Simulation summary

gaseous Mo(NtBu)(OH)2, name: (tert-butylimido)dihydroxomolybdenum; binary-encounter-Bethe (BEB) theory on G0W0 levels//ωB97X-D3(BJ) (remark: not checked against measurements; a ground state's spin is unsure); peak total electron-impact ionisation cross-section: 23.8 Å²; electron energy at which the ionization cross section peaks: 76 eV
gaseous Zr(CH2Ph)Cl3, name: (benzyl)trichlorozirconium; binary-encounter-Bethe (BEB) theory on G0W0 levels//ωB97X-D3(BJ) (remark: not checked against measurements); peak total electron-impact ionisation cross-section: 31.3 Å²; electron energy at which the ionization cross section peaks: 70 eV
gaseous ZnEt2(PMe3), name: diethyl(trimethylphosphine)zinc; binary-encounter-Bethe (BEB) theory on Hartree-Fock orbitals with an ωB97M-V threshold (remark: this method missed its lab check); peak total electron-impact ionisation cross-section: 26.5 Å²
gaseous Si(nPr)(OMe)2, name: dimethoxo(propyl)silicon; binary-encounter-Bethe (BEB) theory on G0W0 levels//ωB97X-D3(BJ) (remark: this method missed its lab check); peak total electron-impact ionisation cross-section: 21.8 Å²